* orthorhombic PtPdCo₂Ni₂ in Imm2: r2SCAN+rVV10 average DOS within approximately ±0.4 eV of the Fermi level 1.024 states/eV per atom, spin polarization near E_F -74.91 %, maximum spin magnetic moment on a single atom 2.097 μB
* monoclinic ordered MgLaAgSi₁.₅Ge₀.₅ in C2: r2SCAN+SOC average DOS within approximately ±0.4 eV of the Fermi level 0.376 states/eV per atom, energy relative to the composition-weighted average of MgLaAgSi₂ and MgLaAgGe₂ in their I4̄m2 forms 0.980 meV per atom
* tetragonal MnFe₃Ag₂Al₆ in I4mm: r2SCAN (remark: doubtful) average DOS within approximately ±0.4 eV of the Fermi level 0.396 states/eV per atom, spin polarization near E_F -20.35 %, Hill shear modulus 72.90 GPa, aggregate Young's modulus Y (VRH) 181.2 GPa, highest zone-center phonon frequency of the computed cell 390.8 1/cm, maximum spin magnetic moment on a single atom 3.372 μB
* Al3NPSb in Cm: r2SCAN average DOS within approximately ±0.4 eV of the Fermi level 0.115 states/eV per atom
* tetragonal ordered Y₃Zn₀.₅Hg₁.₅In in I4mm: r2SCAN+SOC average DOS within approximately ±0.4 eV of the Fermi level 0.690 states/eV per atom, energy relative to the composition-weighted average of Y₃Zn₂In and Y₃Hg₂In in their P4/mmm forms 4.546 meV per atom
* Ti2Pd3 in C2/m: AM05 average DOS within approximately ±0.4 eV of the Fermi level 0.977 states/eV per atom
* La4Ga3Si5 in Cm, on the lattice of Sc4Ga3Si5: WC average DOS within approximately ±0.4 eV of the Fermi level 0.555 states/eV per atom
* tetragonal CoPt₄Zn in P4/mmm: PBEsol average DOS within approximately ±0.4 eV of the Fermi level 0.797 states/eV per atom, spin polarization near E_F -27.60 %, maximum spin magnetic moment on a single atom 1.998 μB